DFT results

B2GP-PLYP-D3(BJ)//ωB97X-D3(BJ) predicts that the gas-phase dissociative electron attachment e⁻ + SiH2MeCl → SiH2Cl⁻ + CH3 (remark: not checked against measurements) has a reaction threshold energy from thermochemistry at 0 K of 2.06 eV.

r2SCAN-D4/SMD//B3LYP-D4 gives the aqueous oxidation of the Si-H bond of Si(OSiH3)(SiH3)2-H (a cluster model of silicon's native oxide) by H2O2 (3 further explicit waters, etchant at 1 mol/L, multistep oxidation) (remark: this method missed its lab check) a ΔG(separated reactants → reactant complex) at 25 °C of 29.8 kJ mol⁻¹, a Gibbs free energy of the intermediate (adduct) relative to the separated reactants at 25 °C of 64.9 kJ mol⁻¹, a ΔG‡ of TS2 for H transfer with O–H formation, Si–H cleavage and O–O cleavage at 25 °C, measured from the separated reactants of 75.2 kJ mol⁻¹ and a relative free energy of the product complex (PC) at 25 °C, with the sum of the isolated reactants set to zero of -417.8 kJ mol⁻¹.